Calculations on tetragonal PrAsO4 (I41/a) with HSE06 yield a ρ of 5.98 g/cc and an energy relative to competing phases of 11 meV per atom.
With revTPSS, we obtain for Heusler Fe2MnAl (Fm-3m) a ρ of 7.32 g/cc.
Calculations on hexagonal Nb3VS6 (P6322) with r2SCAN+rVV10 yield a ρ of 4.94 g/cc, an energy relative to competing phases of -52 meV per atom, a cohesion energy of 5.80 eV atom⁻¹ and a DOS at the Fermi level of 0.03 per eV per atom.
With r2SCAN+U, we obtain for double perovskite Sr2CuIrO6 a ρ of 7.11 g/cc and an energy relative to competing phases of -8 meV per atom.